{"compound": "HfTaSi2C4", "space_group": "P3m1", "method": "LDA (VWN)", "density of states within about 0.4 eV of the Fermi level [states/eV per atom]": 0.257}